Calculated properties

crystal & symmetry & method & remark & highest zone-center phonon [cm-1] \\
\hline
Ca$_3$FeNb$_2$O$_9$ & #164 & PET-OMat-S (machine-learned potential) & without LO-TO splitting & 1053 \\
Zr$_6$WPd & #139 & SevenNet-0 (machine-learned potential) & without LO-TO splitting & 154 \\
Gd$_3$Si$_7$ & #65 & r2SCAN & without LO-TO splitting & 441 \\
KTlAu$_2$I$_4$ & #23 & PET-OMAD-S (machine-learned potential) & without LO-TO splitting & 192 \\
Ni$_2$Ru$_3$ & #71 & SevenNet-l3i5 (machine-learned potential) & without LO-TO splitting & 249 \\
Ta$_2$MnIn & #123 & AM05 & without LO-TO splitting & 230 \\
Mn$_2$GeBr$_6$ & #12 & rVV10 & without LO-TO splitting & 193 \\
Pb$_2$SnSiAs$_4$ & #121 & PET-MAD-S 1.6 (machine-learned potential) & without LO-TO splitting & 364 \\
YAuAg & I4mm & MACE-MPA-0 (machine-learned potential) & without LO-TO splitting & 153 \\
Na$_2$LaInSe$_4$ & #10 & PBEsol & without LO-TO splitting & 192 \\
W$_4$Ni & #87 & SevenNet-l3i5 (machine-learned potential) & without LO-TO splitting & 197 \\
Ni2SnBi & P3m1 & SevenNet-l3i5 (machine-learned potential) & without LO-TO splitting & 249 \\